Task: estimate the r²SCAN result for Ta4Nb2C5 [C2/m].
Answer: D_calc 12.15 g/cc, formation energy ΔEcp relative to the most competing phases 5 meV atom⁻¹, E_coh 8.20 eV/atom and DOS(EF) 0.33 per eV per atom